1. Li2BeCl4 (Pnma), interstitial H: r2SCAN, against HSE06's band edges donor ionization energy ΔED from the conduction band edge 4.20 eV, deepest defect transition level, from the nearer of the VBM and CBM 3.62 eV, acceptor level above the VBM 3.62 eV, ΔE_form(H_i, q = +1) at the VBM -1.15 eV